Computed values

Crystal & Space group & Method & Remark & Formation energy from the elements [eV per atom] & lab value \\
\hline
Ta7Ir & I4/mmm & DFT (r2SCAN) & - & -0.24 & - \\
Ti$_{6}$P & P$\bar{3}$1m & DFT (r2SCAN) & - & -0.27 & - \\
GaInSc$_{4}$N$_{2}$ & P$\bar{6}$m2 & DFT-PBEsol & - & -1.30 & - \\
AlLiS$_{2}$ & R$\bar{3}$m & PET-MAD-S 1.6 (machine-learned potential) & - & -1.25 & - \\
In4Te3N & Pm-3m & hybrid DFT (HSE06) & doubtful: it includes the strain energy of another functional's geometry & 0.34 & - \\
Ba$_{3}$SSe$_{2}$ & Immm & LDA+SOC & doubtful: it includes the strain energy of another functional's geometry & -2.14 & - \\
Al$_{4}$NiCo$_{3}$ & Im$\bar{3}$m & MACE-MPA-0 (machine-learned potential) & - & -0.61 & - \\
LaNbS4 & C2/c & DFT (r2SCAN) & - & -1.65 & - \\
ZnZrSc & P4/nmm & mBEEF & doubtful: the cell isn't fully relaxed & -0.24 & - \\
Cs$_{2}$GeCl$_{5}$Br & I4mm & r²SCAN+D3(BJ) & doubtful: it includes the strain energy of another functional's geometry & -1.68 & - \\
6H-Ta$_{2}$SrBa$_{3}$O$_{9}$ & - & r²SCAN+rVV10 & - & -3.33 & - \\
K2Ag2TiSe4 & C222 & MACE-MPA-0 (machine-learned potential) & - & -0.92 & - \\
Hf$_{4}$SbAs$_{3}$Bi$_{4}$ & I4mm & optB88-vdW & - & -0.12 & - \\
Ni$_{3}$Sb & Pm$\bar{3}$m & OFR2 & - & -0.12 & Ni3Sb (δ, Pmmn): formation enthalpy -75.3 kJ/mol \\
SnZnAs$_{2}$ & R3m & DFT (r2SCAN) & - & -0.22 & SnZnAs2 (I-42d): formation enthalpy -58.6 kJ/mol, or -0.152 eV/atom \\
CaRu2Sb2 & I4/mmm & WC & - & -0.29 & - \\
RbNaMg2As2 & P4mm & DFT-PBEsol & - & -0.62 & - \\
Sc2MoAl2Ga & C2/m & DFT-PBEsol & - & -0.45 & - \\
HfZrMoGa & P4mm & DFT (r2SCAN) & - & -0.37 & - \\
CaRhP & P63/mmc & hybrid DFT (HSE06) & - & -1.07 & - \\
V$_{2}$HfB$_{6}$ & P6/mmm & MS2 & - & -0.74 & - \\
InScC & R$\bar{3}$m & SevenNet-0 (machine-learned potential) & doubtful: it relaxed to a cell whose proportions differ from the given one's by over 8% & 0.08 & - \\
Al$_{2}$InScN$_{4}$ & P2/m & MACE-MPA-0 (machine-learned potential) & - & -0.96 & - \\
CsCN & Pmmn & r²SCAN+D3(BJ)-ATM & - & -0.42 & CsCN (Pm-3m): formation enthalpy -27 kcal/mol (298 K) \\
ordered Si$_{0.5}$Ge$_{0.5}$ & Iba2 & DFT (r2SCAN) & - & 0.19 & - \\
In$_{3}$Hg$_{3}$As$_{2}$PSe$_{3}$ & Cm & r²SCAN+rVV10 & doubtful: it includes the strain energy of another functional's geometry & -0.31 & - \\
Al$_{2}$CuAgS$_{4}$ & I$\bar{4}$ & DFT-PBEsol & - & -0.80 & - \\
MgPd$_{3}$O$_{6}$ & Cmmm & DFT-PBEsol & - & -1.00 & - \\
CdPt & P4/nmm & hybrid DFT (HSE06) & doubtful: it includes the strain energy of another functional's geometry & -0.22 & - \\
PdPt$_{2}$LaSi$_{2}$ & P$\bar{3}$m1 & r²SCAN+SOC & - & -1.01 & - \\
Cd$_{3}$PbSe$_{4}$ & Cm & r²SCAN+rVV10 & - & -0.63 & - \\
AgYS$_{2}$ & P$\bar{4}$2$_{1}$m & rev-vdW-DF2 & doubtful: it includes the strain energy of another functional's geometry & -1.49 & - \\